DFT results

* SnRbF3 (space group Pnma, no. 62): r2SCAN, an upper bound polar well depth 0.0 meV per atom, energy barrier for polarization reversal 0.0 meV per atom